First-principles data

NaGeSi2As3 (space group P6_3); r2SCAN meta-GGA; calculated direct gap Eg^dir 0.52 eV
AlBO3 (space group P-62c); HSE06 hybrid DFT; calculated direct gap Eg^dir 8.17 eV
TiAlLiO4 (space group P4_322); r2SCANh; calculated direct gap Eg^dir 4.45 eV; mass density 3.58 g cm⁻³; ΔE vs. competing phases 34 meV/atom
Gd2SbO2 (space group Cmce); HSE06 hybrid DFT; calculated direct gap Eg^dir 1.09 eV
monoclinic In2Ge2O7; HSE06 hybrid DFT; calculated direct gap Eg^dir 3.89 eV; mass density 5.67 g cm⁻³; ΔE vs. competing phases -27 meV/atom [observed: band gap 4.43 eV]
half-Heusler MgNaP (space group F-43m); r2SCAN meta-GGA; calculated direct gap Eg^dir 2.17 eV
VCaKO4 (space group P2_1/c); HSE06 hybrid DFT; calculated direct gap Eg^dir 5.72 eV; mass density 2.52 g cm⁻³; ΔE vs. competing phases 47 meV/atom
Ru5Zn2Te12 (space group Pmn2_1); HSE06 hybrid DFT; calculated direct gap Eg^dir 1.22 eV